Computed values

formula & space group & case & measured & theory & calculated band gap [eV] \\
\hline
Ca2Ge3O8 & C2/m & start: r²SCAN & - & GW (G₀W₀@r2SCAN) & 5.97 \\
MgHgCd$_{2}$Se$_{4}$ (magnesium mercury cadmium selenide) & #121 & - & - & HSEsol & 1.51 \\
LiSrN (lithium strontium nitride) & #131 & - & - & evGW0 & 1.29 \\
BN & #42 & - & BN (hexagonal (α-BN), P63/mmc): band gap 6.0 eV (approximate) & HSE06 & 4.75 \\
Zn$_{2}$InPN$_{4}$ & #7 & - & - & HSE06 & 2.96 \\
ZnNiSi2O6 & C2/c & - & - & HSE06 & 5.24 \\
LaPO$_{4}$ & #14 & start: r²SCAN & band gap 8.7 eV & GW (G₀W₀@r2SCAN) & 9.10 \\
Bi$_{4}$As$_{2}$Se$_{3}$ & #164 & - & - & HSE06 & 0.00 \\
La$_{28}$Pd$_{11}$As (lanthanum palladium arsenide) & #8 & - & - & r2SCAN & 0.00 \\
intermetallic Ni$_{2}$MnGa & #225 & - & Ni2MnGa (phase not stated): band gap 0 eV (metallic, no gap) & r2SCAN+rVV10 & 0.00 \\
Cu2SiTe2Se & Cmc21 & - & - & HSE06 & 1.01 \\
Tl2GeS3 & P-1 & - & band gap 2.3 eV & HSE06 & 2.39 \\